Within r2SCAN, rhombohedral MgB (space group No. 166) is found to have a theoretical energy gap of 0.00 eV.
Within MACE-MPA-0 (machine-learned potential), tetragonal Ru2LaSb2 (space group No. 139) is found to have a lowest zone-center optical phonon frequency (negative if imaginary) of 45.60 cm^-1.
Within HISS, monoclinic Tl2RbCsI4 (space group No. 10) is found to have a theoretical widest gap in the density of states around EF of 3.953 eV and a theoretical HOMO-LUMO gap of 3.953 eV.
A (11-20) slab of hexagonal IrMn2N (space group No. 187) (11.9 Å film) was studied in r2SCAN (remark: doubtful), where its maximum spin magnetic moment on a single atom equals 3.585 μ_B.